DFT results

Cu2ZnVS4 [I-42m] | DFT-PBEsol (remark: doubtful: it relaxed to a cell whose proportions differ from the given one's by over 8%) | volume: 17.9 A^3/atom